Calculated properties

Within r2SCAN meta-GGA, ordered Ta-for-W substitution (1 per 16 W sites) in W (#229) (W₁₅Ta cell in Pm-3m, no net charge, uniaxial-stress tension in [100], other stress components zero) is found to have a bond length d of the most stretched W–W pair at a tensile strain of 0% of 3.189 Å, a bond length d of the most stretched W–W pair at a tensile strain of 1% of 3.222 Å, a bond length d of the most stretched W–W pair at a tensile strain of 2.5% of 3.271 Å, a bond length d of the most stretched W–W pair at a tensile strain of 5% of 3.354 Å, a bond length d of the most stretched W–W pair at a tensile strain of 7.5% of 3.437 Å and a bond length d of the most stretched W–W pair at a tensile strain of 10% of 3.522 Å.